FeMnPt₄Ni₄ (P4mm) by HSE12s (remark: not the ground state; doubtful: the cell isn't fully relaxed) → average volume per atom 13.9 A^3/atom
Hg₂Zn₅S₇ (I4̄m2), -2% biaxial strain in the (001) plane by PBEsol → average volume per atom 20.5 A^3/atom
FeIr₆Cu (P4/mmm) by SOGGA (remark: doubtful) → average volume per atom 13.3 A^3/atom
Sc₃MoCo₄ (P4/mmm) by SevenNet-0 (machine-learned potential) → average volume per atom 14.8 A^3/atom